formula	system	functional	remark	H-Ga distance at the transition state (a bond that the reaction forms) [Å]	C-Sb distance at the transition state (a bond that the reaction forms) [Å]	C-H distance at the transition state (a bond that the reaction breaks) [Å]	lower bound on the transition state's imaginary frequency [cm-1]
otherwise clean GaSb(110)	reaction CH3* → CH2* + H* (decomposition of an adsorbed fragment; the group's H moves to a surface Ga atom that is two bonds from its site, and its C atom bonds to a surface Sb atom that is bonded to its site) at two bonded surface atoms (Ga-CH3 and Sb-H), 1.58 nm² cell	r²SCAN+rVV10	a structure isn't fully relaxed	1.67	3.12	2.03	914